Simulation summary

Task: estimate the r²SCAN result for Ru4Sc11 [#225].
Answer: shear modulus 24 GPa and Young's modulus 66 GPa

Task: estimate the r²SCAN result for Cu3Er2RbSe5 [#63].
Answer: shear modulus 32 GPa and Young's modulus 79 GPa